DFT results

HISS run on inverse spinel cadmium stannate (#74) (remark: doubtful: it includes the strain energy of another functional's geometry) finished: ΔE relative to Pbam = 4.720 meV/atom